1. triclinic ScIn2Ga3Al6P12 (space group P1): DFT (LDA) crystallographic density Dx 3.348 g/cm³, ⟨dNN⟩ 2.361 Å, lattice constant a 7.492 Å, b lattice parameter 7.803 Å, c-axis lattice parameter 10.05 Å, avg. distance from In to its 4 NNs 2.495 Å
2. 2H-carborundum (space group P63mc), (10-10) surface plane, 10.7 Å thick hydrogen-passivated film: HSE06@PBE calculated bandgap energy 3.73 eV [experimental value: bulk SiC (2H, P63mc): band gap = 3.33 eV]
3. Bi2Br5Cl, sheet: HSE06@PBE (remark: doubtful) CBM depth below vacuum 4.04 eV
4. hafnon (hafnium(IV) silicate): GW (G0W0@PBE) calculated bandgap energy 7.68 eV [experimental value: HfSiO4 (amorphous): band gap = 6.0 eV]
5. monoclinic ordered Mg0.6Zn0.4O (space group C2/m): MACE-MPA-0 (machine-learned potential) K0 158 GPa
6. MgCdZn2Sn2O8 (space group C2/m): PBEsol+U (remark: doubtful) hole conductivity effective mass (directional harmonic mean) 1.391 m₀
7. ZnCd2Hg3S3Te3 (space group Cm), (010) surface, 6.5 Å film: r2SCAN+rVV10 CBM depth below vacuum 4.33 eV
8. tetragonal tungstia (space group P4/ncc), V(O)^{0} (next to 2 W), 32-atom supercell: B3LYP calculated highest occupied to lowest unoccupied eigenvalue gap 0.000 eV, maximum atom-resolved spin moment 0.000 μB
9. trigonal ordered Cd0.5Zn0.5O (space group P3m1): HSE06+D3(BJ) calculated maximum gap around the Fermi energy 1.240 eV, calculated highest occupied to lowest unoccupied eigenvalue gap 1.240 eV
10. InAlGaSe2S, ultrathin sheet: PBE+D3(BJ) (remark: doubtful) CBM depth below vacuum 3.79 eV
11. monoclinic ZrTa2C3 (space group P21/m), (1 0 0) surface plane, film 11.1 angstroms in thickness: DFT-PBEsol work function 3.53 eV
12. trigonal BaGa4Sn (space group P3m1), (11-20) surface plane, film 9.5 angstroms in thickness: DFT-r2SCAN work function 3.35 eV